{"compound": "free-standing (-111) slab of monoclinic (P21/c) HfO2 with 5 cation layers", "system": "with 6 H2O taken up on each face per 44 Å² cell", "method": "one-shot HSE06 on r2SCAN+rVV10 orbitals and geometries", "remark": "not checked against measurements; some molecules are loosely bound and turn easily; sensitive to the arrangement of H", "ionization energy shift with respect to the bare film (referenced to the bulk band edge, average of both faces) [eV]": -1.56}